Relaxed structures from a DFT study of the step HfCl4 → HfCl3* + Cl* on bare Co(0001)

They can include metastable forms, forms that only their symmetry keeps from distorting, and reference structures, such as a clean host or a free molecule. Many lattices were held, and may come from another functional. Learned potentials proposed many of the starting structures, and made any amorphous part.

A slab (4 Cl, 64 Co and 1 Hf atoms, net moment 114.7 μB), relaxed in r2SCAN+rVV10 with the first 32 atoms held:
69
Lattice="9.8533 0 0 -4.9267 8.5332 0 0 0 19" pbc="T T F"
Co 0 1.422 4.75
Co 2.463 1.422 4.75
Co 4.927 1.422 4.75
Co 7.39 1.422 4.75
Co -1.232 3.555 4.75
Co 1.232 3.555 4.75
Co 3.695 3.555 4.75
Co 6.158 3.555 4.75
Co -2.463 5.689 4.75
Co 0 5.689 4.75
Co 2.463 5.689 4.75
Co 4.927 5.689 4.75
Co -3.695 7.822 4.75
Co -1.232 7.822 4.75
Co 1.232 7.822 4.75
Co 3.695 7.822 4.75
Co 1.232 0.711 6.751
Co 3.695 0.711 6.751
Co 6.158 0.711 6.751
Co 8.622 0.711 6.751
Co 0 2.844 6.751
Co 2.463 2.844 6.751
Co 4.927 2.844 6.751
Co 7.39 2.844 6.751
Co -1.232 4.978 6.751
Co 1.232 4.978 6.751
Co 3.695 4.978 6.751
Co 6.158 4.978 6.751
Co -2.463 7.111 6.751
Co 0 7.111 6.751
Co 2.463 7.111 6.751
Co 4.927 7.111 6.751
Co -0.03 1.441 8.8
Co 2.433 1.432 8.802
Co 7.364 1.431 8.8
Co 4.888 1.45 8.845
Co 6.115 3.543 8.783
Co -1.264 3.586 8.816
Co 1.2 3.571 8.793
Co 3.683 3.567 8.821
Co -2.454 5.72 8.785
Co -0.035 5.711 8.845
Co 2.422 5.706 8.795
Co 4.877 5.733 8.78
Co -3.727 7.825 8.838
Co -1.255 7.847 8.84
Co 1.193 7.838 8.809
Co 3.673 7.84 8.826
Co 6.138 5.001 10.608
Co 1.186 0.733 10.715
Co 6.159 0.732 10.72
Co 8.597 0.724 10.732
Co -0.02 2.858 10.72
Co 2.432 2.867 10.707
Co 7.361 2.858 10.719
Co 1.212 4.988 10.726
Co 3.665 4.999 10.703
Co 2.438 7.124 10.719
Co 3.651 0.766 10.774
Co -1.269 4.957 10.805
Co -2.516 7.095 10.795
Co 0.016 7.113 10.809
Co 4.898 7.106 10.838
Co 4.909 2.876 10.868
Cl -1.234 7.907 12.614
Hf 6.047 4.891 12.968
Cl 4.759 2.96 13.476
Cl -1.615 4.549 13.748
Cl 4.954 6.856 13.687

A slab (4 Cl, 64 Co and 1 Hf atoms, net moment 103.4 μB), relaxed in rev-vdW-DF2 with the first 32 atoms held:
69
Lattice="9.8533 0 0 -4.9267 8.5332 0 0 0 19" pbc="T T F"
Co 0 1.422 4.75
Co 2.463 1.422 4.75
Co 4.927 1.422 4.75
Co 7.39 1.422 4.75
Co -1.232 3.555 4.75
Co 1.232 3.555 4.75
Co 3.695 3.555 4.75
Co 6.158 3.555 4.75
Co -2.463 5.689 4.75
Co 0 5.689 4.75
Co 2.463 5.689 4.75
Co 4.927 5.689 4.75
Co -3.695 7.822 4.75
Co -1.232 7.822 4.75
Co 1.232 7.822 4.75
Co 3.695 7.822 4.75
Co 1.232 0.711 6.751
Co 3.695 0.711 6.751
Co 6.158 0.711 6.751
Co 8.622 0.711 6.751
Co 0 2.844 6.751
Co 2.463 2.844 6.751
Co 4.927 2.844 6.751
Co 7.39 2.844 6.751
Co -1.232 4.978 6.751
Co 1.232 4.978 6.751
Co 3.695 4.978 6.751
Co 6.158 4.978 6.751
Co -2.463 7.111 6.751
Co 0 7.111 6.751
Co 2.463 7.111 6.751
Co 4.927 7.111 6.751
Co 0.008 1.417 8.784
Co 2.472 1.411 8.787
Co 4.925 1.426 8.814
Co 7.402 1.41 8.781
Co 1.24 3.548 8.779
Co 3.714 3.543 8.797
Co 6.151 3.521 8.762
Co -1.225 3.559 8.788
Co -2.429 5.7 8.76
Co 0.005 5.687 8.813
Co 2.461 5.682 8.782
Co 4.917 5.705 8.757
Co -3.69 7.802 8.81
Co -1.219 7.825 8.812
Co 1.234 7.814 8.793
Co 3.714 7.817 8.805
Co 6.172 4.976 10.588
Co 1.213 0.717 10.711
Co 6.193 0.714 10.715
Co 8.627 0.711 10.725
Co 0.007 2.838 10.717
Co 7.396 2.836 10.71
Co 2.459 2.851 10.71
Co 1.246 4.968 10.723
Co 3.693 4.98 10.702
Co 2.469 7.102 10.72
Co 3.684 0.738 10.758
Co 4.938 2.857 10.84
Co -1.236 4.94 10.782
Co -2.466 7.087 10.77
Co 0.041 7.095 10.789
Co 4.928 7.091 10.828
Cl -1.199 7.887 12.6
Hf 6.089 4.899 12.919
Cl 4.799 2.949 13.417
Cl 4.97 6.902 13.555
Cl -1.551 4.544 13.673

A slab (4 Cl, 64 Co and 1 Hf atoms, net moment 102.2 μB), relaxed in PBEsol with the first 32 atoms held:
69
Lattice="9.8533 0 0 -4.9267 8.5332 0 0 0 19" pbc="T T F"
Co 0 1.422 4.75
Co 2.463 1.422 4.75
Co 4.927 1.422 4.75
Co 7.39 1.422 4.75
Co -1.232 3.555 4.75
Co 1.232 3.555 4.75
Co 3.695 3.555 4.75
Co 6.158 3.555 4.75
Co -2.463 5.689 4.75
Co 0 5.689 4.75
Co 2.463 5.689 4.75
Co 4.927 5.689 4.75
Co -3.695 7.822 4.75
Co -1.232 7.822 4.75
Co 1.232 7.822 4.75
Co 3.695 7.822 4.75
Co 1.232 0.711 6.751
Co 3.695 0.711 6.751
Co 6.158 0.711 6.751
Co 8.622 0.711 6.751
Co 0 2.844 6.751
Co 2.463 2.844 6.751
Co 4.927 2.844 6.751
Co 7.39 2.844 6.751
Co -1.232 4.978 6.751
Co 1.232 4.978 6.751
Co 3.695 4.978 6.751
Co 6.158 4.978 6.751
Co -2.463 7.111 6.751
Co 0 7.111 6.751
Co 2.463 7.111 6.751
Co 4.927 7.111 6.751
Co 7.399 1.41 8.749
Co 6.147 3.513 8.719
Co 1.236 3.552 8.749
Co -2.419 5.704 8.731
Co 4.903 5.718 8.72
Co 0.004 1.42 8.751
Co 2.468 1.415 8.756
Co 4.92 1.43 8.786
Co 3.712 3.546 8.767
Co -1.229 3.568 8.763
Co -0.005 5.686 8.791
Co 2.455 5.685 8.751
Co -3.698 7.801 8.78
Co -1.223 7.83 8.777
Co 1.23 7.817 8.761
Co 3.712 7.818 8.778
Co 6.158 4.975 10.49
Co 7.39 2.833 10.647
Co 3.689 4.981 10.648
Co 1.212 0.72 10.654
Co 3.681 0.746 10.704
Co 6.189 0.715 10.659
Co 8.624 0.713 10.665
Co 0.009 2.835 10.657
Co 2.46 2.852 10.654
Co 1.245 4.97 10.665
Co -2.463 7.093 10.708
Co 0.036 7.102 10.728
Co 2.463 7.104 10.662
Co 4.94 2.865 10.786
Co -1.239 4.934 10.776
Co 4.926 7.095 10.797
Cl -1.215 7.892 12.491
Hf 6.161 4.981 12.77
Cl 4.911 3.03 13.317
Cl -1.404 4.576 13.306
Cl 4.971 6.975 13.323
